- amorphous HfO₂ film surface with an areal OH density of 6.7/nm², reaction O-H* + HfCl4 → O-HfCl3* + HCl at a full inhibitor layer of trimethoxy(propyl)silane (bound by Si(nPr)(OMe)3 + H* → SiC5H13O2* + CH4O; 2.5 per nm²), less one molecule per cell,, surface cell area 1.19 nm², p = 10 Pa: transition-state theory on ωB97M-V//r²SCAN+rVV10 (remark: not checked against measurements; one patch of a glass that a learned potential made; with estimated vibrations) base-10 logarithm of the per-site net rate in s⁻¹ at 150 °C, assuming no competing reactions 3.8, base-10 logarithm of the per-site net rate in s⁻¹ at 250 °C, assuming no competing reactions 4.1, base-10 logarithm of the per-site net rate in s⁻¹ at 350 °C, assuming no competing reactions 4.1